Q: What does r2SCAN+rVV10 give for a (001) slab of BaMnSb2 (I4/mmm, #139) (2 Sb termination above Ba)?
A: The work function Φ is 5.32 eV.

Q: What does r2SCAN give for a (100) slab of Ti2VIn (P4/mmm, #123) (2 Ti termination above VIn)?
A: The work function Φ is 3.59 eV.

Q: What does r2SCAN give for a (100) slab of CoRh2Se4 (C2/m, #12) (Co termination above 2 Se)?
A: The work function Φ is 4.12 eV.

Q: What does r2SCAN give for a (11-20) slab of ScNiSn (P-62m, #189) (Sc termination above 3 Ni)?
A: The work function Φ is 3.78 eV.

Task: estimate the r2SCAN+rVV10 result for a (101) slab of ZnSnBi2 (I-42d, #122) (Bi termination above Zn).
Answer: work function Φ 4.30 eV

Task: estimate the r2SCAN result for a (001) slab of Hf2Pt3 (I4/mmm, #139) (Pt termination above Hf).
Answer: work function Φ 5.12 eV

Q: What does r2SCAN give for a (010) slab of Zr3InN (Cmcm, #63) (a half-occupied layer of In termination above 2 Zr)?
A: The work function Φ is 3.95 eV.

Q: What does r2SCAN give for a (100) slab of Y3Ag2Zn9 (Immm, #71) (Y3Ag2Zn9 termination above Y3Ag2Zn9)?
A: The work function Φ is 4.17 eV.

Q: What does r2SCAN give for a (10-11) slab of Rh3Se8 (R-3, #148) (2 Se termination above 2 Rh)?
A: The work function Φ is 4.66 eV.

Task: estimate the r2SCAN result for a (100) slab of La2Pd3AuSn4 (P-4m2, #115) (LaPd2Sn2 termination above LaPdAuSn2).
Answer: work function Φ 4.05 eV

Q: What does r2SCAN give for a (20-1) slab of Y2Mn2Si2C (C2/m, #12) (a half-occupied layer of C termination above Y)?
A: The work function Φ is 3.18 eV.

Task: estimate the r2SCAN result for a (001) slab of BaPdGe3 (I4mm, #107) (a half-occupied layer of Ba termination above Pd).
Answer: work function Φ 1.63 eV